{"compound": "monoclinic Ga2O3", "system": "Mn substituting for Ga (Mn_Ga), charge +1, spin 3/2, on the Ga site with 6 O at a mean 2.00 Å, about Cs symmetry, nucleus: Ga with 6 O at 1.92 to 2.13 Å, 3.1 Å from the atom with the most spin, mean of 2 alike", "method": "HSE06 hybrid DFT", "⁶⁹Ga quadrupole coupling constant [MHz]": 10.8, "asymmetry parameter η": 0.70, "Voronoi atomic spin population ρ [electrons]": 0.003, "s contribution to the site's PAW-sphere spin magnetisation [electrons]": 0.002, "local p-channel spin population (PAW-sphere projection) [electrons]": 0.002}